DFT results

| compound | symmetry | system | functional | minimum H-N distance [Å] | distance from H to the nearest ideal Ti lattice site (vacant) [Å] |
|---|---|---|---|---|---|
| TiN | Fm-3m | H trapped at a vacancy of Ti, H next to 1 N | r²SCAN | 1.03 | 1.05 |